Computed values

1. the Σ25 (430)[001] symmetric tilt grain boundary in CsCl-type RuAl: LDA + Landauer transport (remark: the same calculation in r2SCAN missed its lab check on pure metals' clean boundaries; may depend on the cell's size; its magnetic state is unsure) area-specific resistance 0.803 fΩ m², mean reflection coefficient for electrons 52.2 %, area-normalised Landauer conductance, G/A 0.6499 ×10¹⁵ S/m²
2. 3C-SiC, V_C–H_i, most favourable atomic arrangement for each defect charge: HSE06 (remark: not checked against measurements) change in defect formation energy at -1.5% volumetric strain under hydrostatic deformation, charge state 0 23 meV, change in defect formation energy at +1.5% volumetric strain under hydrostatic deformation, charge state 0 -31 meV, change in defect formation energy at -1% strain under uniaxial stress along [110] for charge state 0, most favorable orientation -165 meV, change in defect formation energy at +1% strain under uniaxial stress along [110] for charge state 0, most favorable orientation -65 meV
3. orthorhombic Pca2₁ Hf0.5Zr0.5O2, (011) film, +2% biaxial strain, one Hf16Zr16O64 SQS: r2SCAN+rVV10 (remark: not checked against measurements) a-axis lattice parameter 5.355 Å, cell length b 5.046 Å, cell parameter c 5.083 Å
4. the reaction AlHF* → AlH* + F* on Al-terminated γ-TiAl(110): harmonic transition-state theory on r2SCAN+rVV10//rev-vdW-DF2 (remark: the same calculation in rev-vdW-DF2 missed its lab check on barriers; the slab's lower magnetic state isn't used) log10 k_fwd (s⁻¹) at 200 °C 7.1, log10 k_fwd (s⁻¹) at 300 °C 8.2, log10 k_fwd (s⁻¹) at 400 °C 8.9, log10 kb (s⁻¹ per site, unit coverages) at 300 °C 10.6
5. Hf0.5Zr0.5O2 in the tetragonal P42/nmc phase with 25% germanium substitution on the cation sublattice, fully relaxed, single Hf12Zr12Ge8O64 SQS: r2SCAN (remark: the same calculation in r2SCAN+rVV10 missed its lab check; the tetragonal cell is distorted, and is tetragonal only on average; the cell is held, and may deform if free) average clamped static dielectric constant 26.6, lowest principal clamped static permittivity ε^S 16.9, intermediate principal static κ at fixed strain 28.8, largest principal static dielectric constant at fixed strain 34.1
6. khatyrkite (CuAl2), point defect Ru_Al: PBEsol (remark: not checked against measurements) lowest principal elastic dipole moment (positive sign: defect expands the lattice) -9.2 eV, intermediate eigenvalue of the elastic dipole tensor (positive for lattice expansion) -2.0 eV, largest eigenvalue of the defect force-dipole tensor (positive when the defect expands the lattice) -1.2 eV
7. amorphous Ga-Zn oxide (Ga:Zn = 1:1), Zn atom (bonded to 4 O; 3.46 Å from the defect) at an O vacancy holding one H (charge -1; as H on metal; the missing O was bonded to 2 Ga and 1 Zn; nearest metals Ga at 1.9 Å, Zn at 1.9 Å, Ga at 2.4 Å, Zn at 3.2 Å and Ga at 3.3 Å): r2SCAN (remark: not checked against measurements; a learned potential made the glass; metals trap two of the electrons, and in HSE06 such forms are almost never as stable as charge +1; without the cell's charged background, about 0.2 eV higher per unit of positive charge; with the core hole its sign may differ) initial-state chemical shift of the Zn 1s binding energy from its mean in the defect-free film -0.35 eV, initial-state ΔBE(Zn 1s) vs. the same atom without the defect -0.01 eV
8. wurtzite GaN with Sr on 25% of the cation sites and Ge on 25% of the cation sites, stress-free, one quasi-random Ga24Sr12Ge12N48 cell: r2SCAN+rVV10 (remark: the gap is narrow, which makes responses unsure) mean Z* of Ga normal to the c axis 2.74 e, mean Z*∥(Ga), parallel to c 2.82 e, mean Z* of Sr normal to the c axis 2.32 e, mean Z*∥(Sr), parallel to c 2.38 e, mean Z* of Ge normal to the c axis 3.20 e, mean Z*∥(Ge), parallel to c 3.13 e